DFT results

Q: What does rev-vdW-DF2 give for ZnSnS2 (space group No. 6)?
A: The longest distance from S to its first shell of neighbours is 2.296 Å.

Q: What does r²SCAN give for ordered In0.75Ga0.25Te0.875S0.125 (space group No. 38)?
A: The longest distance from S to its first shell of neighbours is 2.497 Å.

Q: What does r²SCAN give for ordered InTe0.5S0.5 (space group No. 46)?
A: The longest distance from S to its first shell of neighbours is 2.497 Å.

Task: estimate the GGA-PBEsol result for VTaS5 (space group No. 6) (6 GPa).
Answer: longest distance from S to its first shell of neighbours 2.377 Å and change in volume -12.72 %

Q: What does PBE+D3(BJ) give for GaSBr (space group No. 59) (-1.2% [010] uniaxial strain)?
A: The longest distance from S to its first shell of neighbours is 2.508 Å and the mean transverse strain is 0.558 %.

Q: What does PBE+D3(BJ) give for ordered MoS0.25Se1.75 (space group No. 8) (2 GPa)?
A: The longest distance from S to its first shell of neighbours is 2.402 Å and the change in volume is -3.438 %.

Q: What does PBE+D3(BJ) give for SnMoS4 (space group Cm) (-3% biaxial strain in the (100) plane)?
A: The longest distance from S to its first shell of neighbours is 2.613 Å and the strain normal to the (100) plane is 3.108 %.

Task: estimate the GGA-PBEsol result for WS2 (space group No. 14) (remark: doubtful).
Answer: longest distance from S to its first shell of neighbours 2.778 Å

Task: estimate the PBE+D3(BJ) result for W3MoS2Te6 (space group Pm) (at 2 GPa).
Answer: longest distance from S to its first shell of neighbours 2.408 Å and change in volume -3.808 %

Q: What does PBE+D3(BJ) give for W2S3Se (space group Cm) (-1% biaxial strain in the (100) plane)?
A: The longest distance from S to its first shell of neighbours is 2.408 Å and the strain normal to the (100) plane is 0.541 %.

Task: estimate the GGA-PBE result for marcasite FeS2.
Answer: longest distance from S to its first shell of neighbours 2.263 Å

Task: estimate the r2SCAN+D3(BJ) result for WNbS4 (space group No. 8) (-4.5% [010] uniaxial strain).
Answer: longest distance from S to its first shell of neighbours 2.482 Å and mean transverse strain 0.767 %